Calculated properties

| crystal | symmetry | case | theory | result |
|---|---|---|---|---|
| Ni4GeTe7 | P3m1 | (0001) surface, slab: large | r²SCAN | H adsorption energy (r2SCAN) 0.26 eV; ΔE_ads(CO) at the r²SCAN level -0.06 eV; r2SCAN adsorption energy of H relative to that of CO 0.32 eV |
| Ir10Au16Be14Zn4Al | I4/m | (001) surface, slab: large | r²SCAN | H adsorption energy (r2SCAN) -0.02 eV; O adsorption energy (r2SCAN) 1.48 eV; E_ads(H) − E_ads(O) (r2SCAN) -1.50 eV |
| Zn9Ir26Nb9 | #12 | (001) face, slab: large | r²SCAN | H adsorption energy (r2SCAN) -0.29 eV |
| Ir3ZrB4 | #176 | (20-21) face | r²SCAN | H adsorption energy (r2SCAN) -0.49 eV; S adsorption energy (r2SCAN) -2.07 eV; E_ads(H) − E_ads(S) (r2SCAN) 1.58 eV |
| Zr4YN4 | #87 | (310) face | r²SCAN | H adsorption energy (r2SCAN) -0.81 eV |
| Ti3Sc2C2N3 | #139 | (001) face, slab: large | r²SCAN | H adsorption energy (r2SCAN) 0.06 eV |
| PdPtSb2Se2 | Pca21 | (010) surface, slab: large | r²SCAN | H adsorption energy (r2SCAN) -0.53 eV; ΔE_ads(OOH) at the r²SCAN level 3.90 eV; r2SCAN adsorption energy of H relative to that of OOH -4.43 eV |
| TiSc7As8 | #225 | (100) face | r²SCAN | H adsorption energy (r2SCAN) 0.53 eV |
| Pt3W | #10 | (001) face, slab: large | r²SCAN | H adsorption energy (r2SCAN) -0.03 eV; ΔE_ads(OH) at the r²SCAN level 0.70 eV; r2SCAN adsorption energy of H relative to that of OH -0.73 eV |
| Ni10O9 | #166 | (0001) face, slab: large | r²SCAN | H adsorption energy (r2SCAN) -0.96 eV; S adsorption energy (r2SCAN) -2.64 eV; E_ads(H) − E_ads(S) (r2SCAN) 1.67 eV |
| Zr2ScAs3 | #129 | slab: large | r²SCAN | H adsorption energy (r2SCAN) 0.20 eV |
| Pt2NiSb3 | #194 | (10-10) face | r²SCAN | H adsorption energy (r2SCAN) -0.25 eV; S adsorption energy (r2SCAN) -0.39 eV; E_ads(H) − E_ads(S) (r2SCAN) 0.14 eV |
| YNiSi3 | Cmmm | (010) surface, slab: large | r²SCAN | H adsorption energy (r2SCAN) -0.64 eV; S adsorption energy (r2SCAN) -1.53 eV; E_ads(H) − E_ads(S) (r2SCAN) 0.89 eV |
| Pt5Ni4 | #12 | (11-3) face | r²SCAN | H adsorption energy (r2SCAN) -0.54 eV; ΔE_ads(CO) at the r²SCAN level -1.68 eV; r2SCAN adsorption energy of H relative to that of CO 1.14 eV |
| ZnCuHf2Ge2 | #26 | (102) face | r²SCAN | H adsorption energy (r2SCAN) -0.39 eV |
| Bi2YTm | #164 | (10-10) face | r²SCAN | H adsorption energy (r2SCAN) -0.38 eV; ΔE_ads(CO) at the r²SCAN level -0.93 eV; r2SCAN adsorption energy of H relative to that of CO 0.55 eV |